Calculated properties

VFe (space group P4/nmm, tetragonal)
functional: PET-OMat-S (machine-learned potential)
formation energy: -0.1 eV/atom